Computed values

r2SCAN+rVV10 on r2SCAN geometries gives the recoil ejection of SiCl from the surface of (100) face of silicon, 2×1 reconstructed and covered with one hydrogen per dimer atom, after 1.7 hydrogen atoms per square nanometer are swapped for chlorine (SiCl recoiling as a unit along the outward normal, bound to the surface by 3 Si–Si bonds, its Si initially 1.95 Å below the uppermost atom, 1.18 nm² supercell at 0 K) (remark: the same calculation in r2SCAN missed its lab check on differences between elements' cohesive energies) a frozen-atom removal energy (to take neutral SiCl far away with every atom frozen) of 6.54 eV.